{"formula": "monoclinic hafnium oxide", "sg": "P21/c", "case": "point defect V_O, 4-fold Hf-coordinated O site, mean distance 2.20 Å, total magnetic moment 1 μB for q = -1 and 2 μB for q = -2", "xc": "DD-r2SCAN", "remark": "the spin is unsure", "ΔQ (-1/-2) [amu^½ Å]": 2.33, "largest atom displacement on changing charge state, -1/-2 [Å]": 0.17}